Computed values

formula & method & remark & rate constant k(25 °C) per path for descent of the step by hopping [s⁻¹] & rate constant k(100 °C) per path for descent of the step by hopping [s⁻¹] & rate constant k(250 °C) per path for descent of the step by hopping [s⁻¹] & rate constant k(400 °C) per path for descent of the step by hopping [s⁻¹] \\
\hline
a single Rh adatom at an A step (with a square microfacet) of Pt(111) & transition-state theory on RPBE with PBEsol's prefactor & the same calculation in r2SCAN+rVV10 missed its lab check on barriers; functionals disagree on its spin & 13000 & 590000 & 4.6e+07 & 5.2e+08 \\
single Hf adatom at an A step (with a square microfacet) of Ag(111) & transition-state theory on PBEsol with r2SCAN+rVV10's prefactor & the same calculation in r2SCAN+rVV10 missed its lab check on barriers; the adatom is metastable, as it's lower once it enters or rearranges the surface & 0.00072 & 0.91 & 3100 & 280000 \\
single Al adatom at an A step (with a square microfacet) of Re(0001) & transition-state theory on PBEsol with r2SCAN+rVV10's prefactor & the same calculation in r2SCAN+rVV10 missed its lab check on barriers & 1.1e+06 & 2.2e+07 & 6.8e+08 & 4.6e+09 \\